Calculated properties

Within ωB97M-V//ωB97X-D3(BJ), e + InHF2 → H + InF2+ + 2e (dissociative ionization, gas phase) (remark: not checked against measurements) is found to have a 0 K thermochemical limit for the reaction of 11.93 eV. the gas-phase dissociative ionization e⁻ + Ta(NtBu)(NEt2) → Ta(NEt2) + NtBu⁺ (rearranged) + 2 e⁻ was studied in ωB97M-V//ωB97X-D3(BJ) (remark: not checked against measurements), where its 0 K thermochemical limit for the reaction equals 11.83 eV. the gas-phase DEA reaction ScI2(OH) + e⁻ → ScI(OH)⁻ + I was studied in B2GP-PLYP-D3(BJ)//ωB97X-D3(BJ) (remark: not checked against measurements), where its 0 K thermochemical limit for the reaction equals 2.75 eV. the gas-phase dissociative ionization e⁻ + HfCl3(NHMe) → HfCl2(NHMe)⁺ + Cl + 2 e⁻ was studied in ωB97M-V//ωB97X-D3(BJ) (remark: not checked against measurements), where its 0 K thermochemical limit for the reaction equals 12.23 eV. the gas-phase dissociative electron attachment e⁻ + CH2C≡CH → C2H⁻ + CH2 (parent molecule: propargyl radical) was studied in PBE0-D3(BJ)//ωB97X-D3(BJ) (remark: not checked against measurements), where its 0 K thermochemical limit for the reaction equals 3.52 eV. the electron-attachment-induced cleavage of vapor-phase CFClBrI into neutral CClBrI and the atomic fluorine anion was studied in PBE0-D3(BJ)//ωB97X-D3(BJ) (remark: not checked against measurements), where its 0 K thermochemical limit for the reaction equals 1.01 eV. the gas-phase ion-pair formation e⁻ + IrCp(chd) → IrCp⁻ + chd⁺ + e⁻ (chd: 1,3-cyclohexadiene) was studied in r2SCAN-D4//ωB97X-D3(BJ) (remark: not checked against measurements), where its 0 K thermochemical limit for the reaction equals 11.33 eV. the gas-phase ion-pair formation e⁻ + ZrCpCl2 → ZrCl2⁺ + Cp⁻ + e⁻ was studied in ωB97M-V//ωB97X-D3(BJ) (remark: not checked against measurements), where its 0 K thermochemical limit for the reaction equals 10.22 eV. Within r2SCAN-D4//ωB97X-D3(BJ), dissociative ionization of gaseous PtBr2(CO)2 to PtBr2(CO)⁺ + CO + 2e⁻ by electron impact (remark: not checked against measurements) is found to have a 0 K thermochemical limit for the reaction of 11.02 eV. the gas-phase ion-pair formation e⁻ + Ta(NEt)H3 → TaH3⁻ + NEt⁺ (rearranged) + e⁻ was studied in r2SCAN-D4//ωB97X-D3(BJ) (remark: not checked against measurements), where its 0 K thermochemical limit for the reaction equals 12.31 eV. Within PBE0-D3(BJ)//ωB97X-D3(BJ), the gas-phase dissociative ionization e⁻ + ZnEt(tBu) → Zn(tBu)⁺ + C2H5 + 2 e⁻ (remark: not checked against measurements) is found to have a 0 K thermochemical limit for the reaction of 9.10 eV. Within r2SCAN-D4//ωB97X-D3(BJ), the gas-phase dissociative ionization e⁻ + AlMe2(AsH3) → AlMe2⁺ + AsH3 + 2 e⁻ (remark: not checked against measurements) is found to have a 0 K thermochemical limit for the reaction of 6.63 eV.